Pt5SnP(101) slab (P4/mmm), terminated by half a plane of Pt over Pt and Pt by r2SCAN => γ_surf 1.2 J/m^2
Ba2MgHfSe5(100) slab (Cmc2_1), terminated by Ba2MgHfSe5 over Ba2MgHfSe5 by r²SCAN+rVV10 => γ_surf 0.7 J/m^2